DFT results

formula & symmetry & system & functional & remark & result \\
\hline
Cd3AsCl2Br & Pm, monoclinic & S_Cl center (2-fold site), site fraction 1/8 & PBEsol & doubtful & net μ_spin per cell 0.330 Bohr magnetons; maximum atom-resolved spin moment 0.046 Bohr magnetons \\
titanium(IV) oxide-II & - & Lu_Ti center, site fraction 1/16 & LDA & doubtful & net μ_spin per cell 0.258 Bohr magnetons; maximum atom-resolved spin moment 0.014 Bohr magnetons \\
Cs2ThCl6 & P-3m1 & neutral Cl vacancy, 27-atom cell & r²SCAN & - & net μ_spin per cell 1 Bohr magnetons; maximum atom-resolved spin moment 0.290 Bohr magnetons \\
Sr2AlNbO6 & Fm-3m & Y substituting for Nb, 1 in 4 & HSE06 & doubtful & net μ_spin per cell 0.500 Bohr magnetons; maximum atom-resolved spin moment 0.067 Bohr magnetons \\
K2CuVS4 & Fddd & As substituting for S, 1 in 16 & r²SCAN & - & net μ_spin per cell 1 Bohr magnetons; maximum atom-resolved spin moment 0.305 Bohr magnetons \\
greenockite (cadmium monosulfide) & - & Mo_Cd center, site fraction 1/18 & PBEsol & doubtful: the moment doesn't fit the electron count, so bands are partly filled on this k-mesh & net μ_spin per cell 1 Bohr magnetons; maximum atom-resolved spin moment 0.520 Bohr magnetons \\
AgRaSF & P4/nmm, tetragonal & Hg_Ag center, site fraction 1/8 & optB88-vdW & doubtful: the moment doesn't fit the electron count, so bands are partly filled on this k-mesh & net μ_spin per cell 0.778 Bohr magnetons; maximum atom-resolved spin moment 0.158 Bohr magnetons \\
disodium hexatitanate & C2/m, monoclinic & Cd_Na center, site fraction 1/4 & r²SCAN+rVV10 & - & net μ_spin per cell 1 Bohr magnetons; maximum atom-resolved spin moment 0.169 Bohr magnetons \\
Hf2TiCr2N5 & R-3m, rhombohedral & V_Ti⁰ center, calculated in a cell of 40 atoms & PBEsol & doubtful & net μ_spin per cell 19.78 Bohr magnetons \\
wolframite-type NiMoO4 & P2/c & Co substituting for Mo, 1 in 4 & r²SCAN & - & net μ_spin per cell 7.009 Bohr magnetons; maximum atom-resolved spin moment 1.296 Bohr magnetons \\
Ga2Mn2S5 & P-3m1, trigonal & V_S⁰ center (6-fold site), calculated in a cell of 36 atoms & r²SCAN+rVV10 & not the ground state; doubtful: the moment doesn't fit the electron count, so bands are partly filled on this k-mesh & net μ_spin per cell 38.58 Bohr magnetons; maximum atom-resolved spin moment 4.436 Bohr magnetons \\
Rb2AgAsS4 & P-1 & Cl substituting for S (site 3 of 4), 1 in 16 & r²SCAN & - & net μ_spin per cell 1 Bohr magnetons; maximum atom-resolved spin moment 0.183 Bohr magnetons \\
VTaO5 & Pnma, orthorhombic & Pb_V center, site fraction 1/4 & BLYP & - & net μ_spin per cell 1 Bohr magnetons; maximum atom-resolved spin moment 0.656 Bohr magnetons \\
alpha-cristobalite silicon(IV) oxide & P4_12_12, tetragonal & Fe_Si center, doped with 6.25% iron & r²SCAN & - & net μ_spin per cell 4 Bohr magnetons; maximum atom-resolved spin moment 3.099 Bohr magnetons \\
rocksaline MoMgN2 & - & Cu_Mo center, site fraction 1/8 & r²SCAN+D3(BJ)-ATM & doubtful: the moment doesn't fit the electron count, so bands are partly filled on this k-mesh & net μ_spin per cell 2.125 Bohr magnetons; maximum atom-resolved spin moment 0.376 Bohr magnetons \\
RaB2PbO6 & R-3 & Zn substituting for B, 1 in 8 & optPBE-vdW & - & net μ_spin per cell 1 Bohr magnetons; maximum atom-resolved spin moment 0.168 Bohr magnetons \\